Computed values

| formula | case | theory | remark | result |
|---|---|---|---|---|
| nitrogen substituting for oxygen together with added hydrogen near the amorphous Al₂O₃/amorphous InGaZn₄O₇ interface | z = 2.2 Å into amorphous InGaZn₄O₇, with z = 0 at interface 1 | TASK | one site in one model; the glass itself may hold the carrier; the passivant doesn't stay bonded at the defect; includes a wider rearrangement of the stack; an unsure charge correction; its depth differs with its charge; the same calculation in HSE06 missed its lab check | (+6/+5) charge transition level above the VBM of amorphous InGaZn₄O₇ 0.29 eV |
| O vacancy with added NH near the interface of amorphous HfO₂ on amorphous InGaZn₄O₇ | z = 0.6 Å into amorphous InGaZn₄O₇, with z = 0 at interface 1 | HISS | one site in one model; a metastable level in HSE06; the glass itself may hold the carrier; the passivant doesn't stay bonded at the defect; includes a wider rearrangement of the stack; an unsure charge correction; the same calculation in HSE06 missed its lab check | (+5/+4) charge transition level above the VBM of amorphous InGaZn₄O₇ 2.51 eV |